First-principles data

compound  symmetry  method  formation energy per atom [eV/atom]
copper palladium fluoride (Cu$_{2}$Pd$_{3}$F$_{10}$)  P2$_{1}$/c  r2SCANh  -1.67